DFT results

Zr2CS (space group R3m) was studied in r2SCAN, where its mean Bader charge on zirconium atoms equals 1.77 e, its mean Bader charge on carbon atoms equals -2.17 e and its mean Bader charge on sulfur atoms equals -1.37 e.
Zr2Zn (space group I4/mmm) was studied in r2SCAN, where its mean Bader charge on zinc atoms equals -1.21 e.
C8H8Cl2CoN2S2 (space group C2/c) was studied in r2SCAN+rVV10, where its μ_Co equals 2.38 Bohr magnetons, its μ_S equals 0.03 Bohr magnetons and its μ_Cl equals 0.08 Bohr magnetons.
TaRhIrPd (space group Pmmm) was studied in r2SCAN, where its N(E_F) including spin-orbit coupling equals 0.76 per eV per atom.
Within r2SCAN, BaSi6 (space group Im-3m) is found to have an electric field gradient (EFG) V_zz at barium nuclei of 0.00 ×10²¹ V/m², an electric field gradient (EFG) V_zz at silicon nuclei of -0.94 ×10²¹ V/m² and an EFG asymmetry parameter η at the Si site of 0.00.
Sr2UVS6 (space group P-1) was studied in r2SCAN, where its electron effective mass equals 2.00 m_e.
Tl4Pm3ErS8 (space group R-3m) was studied in r2SCAN+rVV10, where its formation energy per atom equals -1.70 eV per atom.
CsAg2CeF8 (space group I422) was studied in r2SCAN, where its plasma energy equals 0.44 eV, its v_F,rms equals 0.37 ×10⁵ m/s, its bulk resistivity × electron mean free path equals 104 ×10⁻¹⁶ Ω m², its lowest free-carrier plasma energy equals 0.40 eV, its largest principal value of ω_p equals 0.45 eV and its product of bulk resistivity and mean free path (ρ_0λ) along the optimal axis equals 97.5 ×10⁻¹⁶ Ω m².
K3SmDy2S6 (space group C2/m) was studied in r2SCAN+rVV10 shifted to the HSE06 gap, where its static index of refraction (electronic only) equals 2.16, its clamped-ion dielectric permittivity ε(∞) equals 4.68, its n(589 nm) equals 2.26, its birefringence Δn at long wavelengths equals 0.108, its Δn at 589 nm equals 0.136 and its Abbe no. equals 15.
Ce2USe4 (space group I-42d) was studied in r2SCAN+rVV10, where its μ_0M_s equals 0.39 T and its degree of spin polarisation at the Fermi energy equals 95 %.
Within r2SCAN, Lu(SeO3)F (space group P21/m) (remark: elastically unstable) is found to have a C44 of 19.2 GPa, a C55 of 12.8 GPa, a C66 of 6.4 GPa, a C15 of 3.1 GPa, a C25 of -6.9 GPa and a C35 of -26.6 GPa.
K3Pm2TbS6 (space group C2/m) was studied in r2SCAN+rVV10 shifted to the HSE06 gap, where its RI (λ = 589 nm, ⊥ ab plane) equals 2.18, its refractive index n along [100] at λ = 589 nm equals 2.32 and its refractive index along the b axis at 589 nm equals 2.32.